{"compound": "ZrTa4Mn5", "space_group": "R-3m, no. 166", "method": "r2SCAN meta-GGA", "volume per atom [Å³ per atom]": 14}
{"compound": "Fr2RbScF6", "space_group": "Fm-3m", "system": "(100) surface", "method": "r2SCAN meta-GGA", "surface formation energy [J/m^2]": 0.3}
{"compound": "Sm2MoMn2FeGe4", "space_group": "P-4m2, no. 115", "system": "(001) surface", "method": "r2SCAN meta-GGA", "surface formation energy [J/m^2]": 1.4}
{"compound": "WFe3P2", "space_group": "Pmn21", "system": "(010) surface", "method": "r2SCAN meta-GGA", "surface formation energy [J/m^2]": 2.4}
{"compound": "Mg3Ti3O8", "space_group": "C2/m", "method": "r²SCAN+U", "ΔE_f [eV/atom]": -3.0}
{"compound": "TaMo2C2", "space_group": "C2/m, no. 12", "method": "r2SCAN meta-GGA", "magnetic moment [μB/atom]": 0.0}
{"compound": "Eu2Y2Se5", "space_group": "Cmcm", "method": "r2SCAN meta-GGA", "ΔE_f [eV/atom]": -2.2}
{"compound": "Y2SiI2", "space_group": "P-3m1", "method": "r2SCAN meta-GGA", "magnetic moment [μB/atom]": 0.0}